At the HSE06 ΔSCF on r²SCAN+rVV10 geometries level, a surface Ti atom (bonded to 2 F and 4 O, and to O of the adsorbate; 1.5 Å below the adsorbate-free surface's top heavy atom) beside intact adsorbed EtOH on fluorinated anatase TiO2(101), with 5.2 terminal F and 5.2 bridging F per nm² (θ = 0.86 nm⁻²) (remark: its lab check passed, but had no case like this; less sure, as electrons probably drifted into a level that the hole pulls down; less sure for a transition metal in a compound) shows a Ti 2p3/2 CLS relative to the substrate component of 0.67 eV. At the r²SCAN molecular dynamics level, one impact of a neutral 5 eV Cl atom on clean Mo(110) (perpendicular impact on a slab at 0 K, lateral offsets of 0.87 Å from an uppermost Mo and 0.84 Å from Mo lying 2.1 Å below the top, depth positive below the highest host atom) (remark: one trajectory, not a mean) shows a nearest-neighbor distance of the projectile at t = 1.3 fs of 3.53 angstrom, a nearest-neighbor distance of the projectile at t = 11.1 fs of 2.91 angstrom, a nearest-neighbor distance of the projectile at t = 20.4 fs of 2.30 angstrom, a nearest-neighbor distance of the projectile at t = 32.3 fs of 1.75 angstrom, a nearest-neighbor distance of the projectile at t = 46.8 fs of 2.18 angstrom and a nearest-neighbor distance of the projectile at t = 59.9 fs of 2.26 angstrom.